C2Cr2MoV in Pm
functional: r2SCAN meta-GGA
average nearest-neighbor distance at the 3-coordinate V site: 1.991 Å